DFT results

Compound, Theory, Electron barrier from the first layer into the second [eV], Calculated first layer's gap [eV], Calculated second layer's gap [eV]
β-Al0.25Ga1.75O3/β-Al0.75In0.25GaO3 on β-Ga2O3(001), a dielectric-dependent hybrid+SOC, 0.255, 5.23, 5.50